rhombohedral K4ZnCSe (11-20) surface in #160, 13.8 Å thin film
functional: PBE
remark: doubtful
work function: 2.44 eV

ordered PtGe0.5Si0.5, (001)-cut slab, thickness ≈ 11 Å, indices referred to the ordered cell
functional: HSEsol
remark: doubtful: this k-mesh is coarse for a metal
work function: 4.87 eV

trigonal PdPtSbBi (11-20) surface in #156, 8.4 Å thin film
functional: BLYP
work function: 3.91 eV

trigonal CoPtCu (11-20) surface in #156, 6.6 Å thin film
functional: PBE
work function: 4.69 eV